First-principles data

| compound | method | remark | ΔEel for the reaction [eV] | Gibbs reaction energy at 200 °C, all gases at 1 bar each [eV] | Gibbs reaction energy at 300 °C, all gases at 1 bar each [eV] | Gibbs reaction energy at 400 °C, all gases at 1 bar each [eV] |
|---|---|---|---|---|---|---|
| reaction Mo(CH2CHCH2)Cp(CO)2(g) + 1/5 NH3(g) → Mo(s) + 13/5 CH2CCH2(g) + 1/5 HCN(g) + 2 CO(g) | r²SCAN+rVV10//rev-vdW-DF2 | this method missed its lab check, putting depositions too far uphill | 6.28 | 3.02 | 2.42 | 1.83 |
| WO2Cl2/CH3CH(CH3)OH process for W, WO2Cl2(g) + 3 CH3CH(CH3)OH(g) → W(s) + 3 CH3C(CH3)O(g) + 2 HCl(g) + 2 H2O(g) | RPBE//rev-vdW-DF2 | this method missed its lab check, putting depositions too far uphill | 2.76 | 0.15 | -0.31 | -0.78 |
| the reaction HfBr4(g) + 3 SiH3CH3(g) → HfSi(s) + 2 SiBr2(g) + 3 H2(g) + 3 CH4(g) | optB88-vdW//rev-vdW-DF2 | this method missed its lab check, putting depositions too far uphill | 2.89 | 0.66 | 0.21 | -0.25 |